With DD-RSH-CAM, we obtain for a Sr atom occupying a Si lattice site (Sr_Si) in sinoite (disilicon dinitride oxide) (remark: a charge may not be stable) a ZPL energy for electron capture by the -1 charge state of 4.11 eV, a lattice relaxation energy for electron capture by the -1 charge state of 1.49 eV, an average phonon energy for electron capture in charge state -1 of 89 meV, a classical CC-diagram barrier to nonradiative electron trapping by a defect of charge -1 of 1.16 eV, an emission maximum assuming radiative electron capture by a center of charge -1 of 2.62 eV and a spectral width of the emission at T = 300 K (e⁻ capture, initial q = -1) of 0.89 eV.

Calculations on single In atom on freestanding 1H-MoTe₂ monolayer with an Te divacancy formed by removing the top and bottom Te atoms of one column with RPBE on r²SCAN+rVV10 geometries (remark: the same calculation in r2SCAN+rVV10 missed its lab check) yield an Eb at the lowest-energy site, relative to the free atom (positive = bound) of 1.23 eV and a most favourable site energy, adatom on the perfect sheet taken as zero of -0.63 eV.